DFT results

monoclinic Ag2ZnCdInGa (space group Pm, #6) (superlattice, 2/2 stacking) was studied in r2SCAN, where its β (conventional cell) equals 101.2 °.